Simulation summary

ordered CdTe0.25Se0.25S0.5 [#121] / r2SCAN+rVV10 / nearest neighbours (Cd–S): 2.56 Å / nearest neighbours (Cd–Se): 2.63 Å / nearest neighbours (Cd–Te): 2.78 Å
K2Li2SnTe4 [Fmm2] / r2SCAN+rVV10 / nearest neighbours (Li–Te): 2.75 Å / nearest neighbours (Sn–Te): 2.76 Å / nearest neighbours (K–Li): 3.57 Å
Y2RhGe2 [#127] / r2SCAN meta-GGA / nearest neighbours (Ge–Ge): 2.59 Å / nearest neighbours (Rh–Ge): 2.61 Å / nearest neighbours (Y–Ge): 2.85 Å
SrCaGaSn [Amm2] / r2SCAN meta-GGA / nearest neighbours (Ga–Sn): 2.78 Å / nearest neighbours (Ca–Sn): 3.31 Å / nearest neighbours (Sr–Ga): 3.33 Å